We ran LC-ωPBE-D3(BJ)/SMD//B3LYP-D4 on the aqueous cleavage of the Ge-H bond of GeH(GeH3)2-H (a cluster model of germanium) by OH⁻ (no further explicit waters, etchant at 1 mol/L, direct path with no adduct) (remark: this method missed its lab check; with so few waters the separated reactants lie too high, so the etchant seems too reactive) and found that its Gibbs energy of the reactant complex relative to the separated reactants (25 °C) is 15.4 kJ/mol, its Gibbs energy of the intermediate relative to the separated reactants (with the bond broken and a new group on the center, 25 °C) is 76.1 kJ/mol, its Gibbs energy of the second transition state relative to the separated reactants (H transfer, 25 °C) is 78.8 kJ/mol and its Gibbs energy of the product complex relative to the separated reactants (25 °C) is 19.2 kJ/mol.